{"formula": "Ga5NP3As", "sg": "R3m", "case": "(11-20) surface, 5.6 Å film", "xc": "DFT (LDA)", "calculated bandgap [eV]": 0.4}
{"formula": "(001)-oriented MgSnGe2O6 surface", "sg": "C2/c", "case": "10.7 Å film", "xc": "HISS", "calculated bandgap [eV]": 4.3}
{"formula": "DyAgSi", "sg": "P-62m", "xc": "HSE12s", "calculated bandgap [eV]": 0.0}
{"formula": "(110)-oriented La4RuAu surface", "sg": "C2/c", "case": "13.9 Å film", "xc": "DFT-PBEsol", "calculated bandgap [eV]": 0.0}
{"formula": "BaCaPb4", "sg": "Pnma", "xc": "DFT-HSE06", "calculated bandgap [eV]": 0.0}
{"formula": "NbVAu10", "sg": "C2/m", "xc": "optPBE-vdW", "remark": "not the ground state", "calculated bandgap [eV]": 0.0}
{"formula": "(100)-oriented LaZnPO surface", "sg": "P4/nmm", "case": "8.0 Å film", "xc": "N12-SX", "calculated bandgap [eV]": 2.1, "observed": "bulk LaZnPO (P4/nmm): band gap 1.5 eV (approximate)"}
{"formula": "Bi3TeSe3", "sg": "P21/m", "case": "(010) surface, 4.0 Å film", "xc": "DFT-HSE06", "calculated bandgap [eV]": 0.0}